Calculated properties

HSE06 predicts that a P vacancy near the HfO2/In-terminated InP(001) interface (2.0 Å into the InP from interface 2, the lower cation-terminated (001) face of InP against HfO2, at a site bonded to 4 In) (remark: one site in one model; one charge is only metastable; the defect moves or rebonds away from this site; includes a wider rearrangement of the stack; not converged with the cell's size; this method missed its lab check; includes rebonding) has a mass-weighted structural difference between the equilibrium geometries in charge states -1 and -3 of 33.6 amu^½ Å.

HSE06 ΔSCF on r2SCAN+rVV10 geometries predicts that an N atom (in C2H6N; bonded to 2 C, and to Ge of the surface) of the adsorbed product of the step SiH(NMe2)3 → SiH(NMe2)2* + NMe2* on bare Ge(100), with buckled dimers (p(2×2)) (coverage 0.78 per nm²) (remark: its lab check passed, but had no case like this; the product may have lower forms) has a N 1s BE (vs. E_vac of the adsorbate-free surface, one-point calibration to experiment) of 402.44 eV.